First-principles data

formula & system & theory & remark & transition level above valence band of Si0.75Ge0.25 (+1/0) [eV] \\
\hline
near-interface V_O–F complex for SiO$_{2}$ on Si$_{0.75}$Ge$_{0.25}$(001) pseudomorphically strained to Si & 0.4 Å deep in a-SiO$_{2}$, measured from interface 1 & r2SCAN & one site in one model; its depth differs with its charge; the same calculation in HSE06 missed its lab check & 0.23 \\